Computed values

rVV10 predicts that tantalum substituting for platinum (TaPt) in 1T-PtSe$_2$ (1 in 18) has an energy of substitution of -0.15 eV.

MS-PBEl predicts that gallium substituting for germanium (GaGe) in hexagonal Ti$_3$Ir$_2$Ge$_3$ in No. 189 (1 in 9) (remark: doubtful: it includes the strain energy of another functional's geometry) has an energy of substitution of 0.15 eV.

DFT (PBEsol) predicts that Na substituting for V in tetragonal LaVO4 in I41/amd (1 in 6) (remark: doubtful: two programs disagree under PBEsol) has an energy of substitution of 9.39 eV.

HSE06 hybrid DFT predicts that Sb substituting for Pb in Y2Au2Pb in P42/mnm (1 in 8) (remark: doubtful: it includes the strain energy of another functional's geometry) has an energy of substitution of -0.39 eV.

MS-PBEl gives lithium substituting for scandium (LiSc) in wolframite-type ScNbO$_4$ in No. 13 (1 in 8) (remark: doubtful: it includes the strain energy of another functional's geometry) an energy of substitution of 8.28 eV.

DFT (PBEsol) predicts that zirconium substituting for niobium (ZrNb) in monoclinic TlNbOF$_4$ in No. 5 (1 in 4) has an energy of substitution of 0.62 eV.

DFT-LDA gives palladium substituting for ruthenium (PdRu) (next to 3 Al, 1 Co, 7 Cu and 3 Ru) in rhombohedral Ru$_2$CoCu$_4$Al in No. 160 (1 in 8) (remark: doubtful: it includes the strain energy of another functional's geometry) an energy of substitution of -1.05 eV.

HSE06 hybrid DFT predicts that aluminum substituting for iron (AlFe) in tetragonal BaLa$_2$FeS$_5$ in No. 140 (1 in 4) has an energy of substitution of -0.51 eV.

PET-OMat-S (machine-learned potential) gives germanium substituting for antimony (GeSb) in hexagonal La$_3$Co$_3$Sb in No. 176 (1 in 4) an energy of substitution of 1.04 eV.

r2SCAN+SOC gives cadmium substituting for indium (CdIn) in cubic MgLaAgIn in No. 216 (1 in 8) (remark: doubtful: it includes the strain energy of another functional's geometry) an energy of substitution of 0.24 eV.

revTPSS predicts that sulfur substituting for oxygen (SO) (site 2 of 3) in monoclinic BaWO$_4$ in No. 11 (1 in 16) (remark: doubtful: it includes the strain energy of another functional's geometry) has an energy of substitution of 2.48 eV.

PET-OMat-S (machine-learned potential) predicts that Bi substituting for Te in a sheet of Ga2S2Te (1 in 12) has an energy of substitution of 0.07 eV.

PET-OMat-S+D3(BJ) (machine-learned potential) predicts that iodine substituting for selenium (ISe) in trigonal TiPt$_2$S$_5$Se in No. 156 (1 in 4) has an energy of substitution of -0.05 eV.

r2SCAN meta-GGA gives aluminum substituting for zinc (AlZn) (site 1 of 3) in orthorhombic MgLa$_2$Pt$_3$Zn$_4$ in No. 21 (1 in 12) an energy of substitution of -0.55 eV.

r2SCAN meta-GGA predicts that Ga substituting for Sn in Pd8AuSn2 in P-1 (1 in 6) has an energy of substitution of -0.18 eV.

r2SCAN meta-GGA gives gallium substituting for copper (GaCu) (site 2 of 2) in famatinite (Cu$_3$SbS$_4$) (1 in 12) an energy of substitution of -0.15 eV.